DFT results

Calculations on YbRu2Si2 (No. 139) with r2SCAN yield an electrons per atom (filled shells, Si 3p) of 2.7 and a band centre from the Fermi level (filled shells, Si 3p) of -3.52 eV.